DFT results

According to MS-PBEl, P substituting for O (6-fold site) in Ca6TaO8 (I4/mmm) (1 in 16) (remark: doubtful: it includes the strain energy of another functional's geometry) has a substitution energy of 4.5 eV.